DFT results

We ran TASK on Cu4CoSi2S7 [C2] (remark: not the ground state) and found that its hole mass (harmonic mean over directions) is 1.608 m_e and its largest spin moment on one atom is 2.425 μB. When Cs2UO2Cl4 [C2/m, No. 12] (+2.25% biaxial strain in the (001) plane, other dimensions held) is calculated with DFT-r2SCAN (remark: doubtful), the hole mass (harmonic mean over directions) is 5.958 m_e. We ran DFT (LDA) on GaBN2 [P-4m2, No. 115] (+1% uniaxial strain along [110]) (remark: doubtful: the result may have an error that comes from the set-up or the analysis) and found that its hole mass (harmonic mean over directions) is 0.577 m_e. We ran DFT-r2SCAN on CsNa2Cl3 [P-3m1, No. 164] and found that its hole mass (harmonic mean over directions) is 1.413 m_e, its shear modulus (Hill average) is 11.90 GPa, its Young's modulus (Hill average) is 30.20 GPa, its elastic constant C11 is 32.86 GPa and its elastic constant C12 is 12.83 GPa. When ordered Hg0.5Zn0.5O [R-3m, No. 166] is calculated with DFT-r2SCAN (remark: doubtful), the hole mass (harmonic mean over directions) is 1.264 m_e. We ran DFT (LDA) on Ba4Sb2S [I4/mmm, No. 139] and found that its hole mass (harmonic mean over directions) is 0.517 m_e. When K4F3Br [Pmmm] is calculated with DFT-HSE06 (remark: doubtful), the hole mass (harmonic mean over directions) is 1.538 m_e. We ran DFT-PBEsol on Ga3InAlN5 [R3m, No. 160] (remark: doubtful) and found that its hole mass (harmonic mean over directions) is 0.705 m_e. When Cd3Zn2STe4 [Cm, No. 8] (at 3 GPa) is calculated with DFT (LDA), the hole mass (harmonic mean over directions) is 0.163 m_e. We ran OFR2 on Mg2Hg2ZnTe5 [I-4m2] (+1% biaxial strain in the (001) plane) and found that its hole mass (harmonic mean over directions) is 0.232 m_e, its energy relative to the unstrained cell is 1.030 meV/atom and its mean in-plane stress, positive in tension is 0.392 GPa. We ran TASK on Cu2TeI6 [R-3, No. 148] (remark: doubtful) and found that its hole mass (harmonic mean over directions) is 0.959 m_e. We ran rVV10 on LuBiSi2O7 [C2, No. 5] and found that its hole mass (harmonic mean over directions) is 1.262 m_e. When K2O [R-3m, No. 166] is calculated with HISS+SOC (remark: doubtful), the hole mass (harmonic mean over directions) is 5.093 m_e. When ordered Cd0.625Hg0.375S [P3m1, No. 156] (-1.6% biaxial strain in the (11-20) plane) is calculated with DFT-r2SCAN, the hole mass (harmonic mean over directions) is 0.311 m_e, the energy relative to the unstrained cell is 3.209 meV/atom and the mean in-plane stress, positive in tension is -1.138 GPa. When Al2CuAgO4 [P-6m2] is calculated with DFT-PBEsol (remark: doubtful), the hole mass (harmonic mean over directions) is 6.616 m_e. When LaFCl2 [R3m] is calculated with SCAN+rVV10, the hole mass (harmonic mean over directions) is 1.123 m_e. When C10H8I2N2Pt [C2/c, No. 15] (at 2 GPa) is calculated with rVV10 (remark: doubtful), the hole mass (harmonic mean over directions) is 2.534 m_e. When KrF3 [P2_1/c, No. 14] is calculated with r2SCAN+D3(BJ) (remark: doubtful), the hole mass (harmonic mean over directions) is 6.354 m_e. We ran r2SCAN+rVV10 on C5Cl3MnO5Sn [P2_1/c, No. 14] (+2% biaxial strain in the (001) plane, other dimensions held) (remark: doubtful) and found that its hole mass (harmonic mean over directions) is 9.044 m_e. When BaHfN2 [P4/nmm, No. 129] is calculated with vdW-DF-cx (remark: doubtful), the hole mass (harmonic mean over directions) is 0.456 m_e. We ran TM on Cu4Al2InBS8 [C2] (+1% biaxial strain in the (001) plane, other dimensions held) and found that its hole mass (harmonic mean over directions) is 0.888 m_e. When Ga2Te5 [I4/m] (+3% uniaxial strain along [100]) is calculated with DFT (LDA) (remark: doubtful), the hole mass (harmonic mean over directions) is 0.442 m_e. When In4GaScP6 [Pmm2, No. 25] is calculated with DFT-r2SCAN, the hole mass (harmonic mean over directions) is 0.332 m_e. We ran BLYP on BaAlCuS3 [Cmcm, No. 63] (remark: doubtful) and found that its hole mass (harmonic mean over directions) is 0.909 m_e.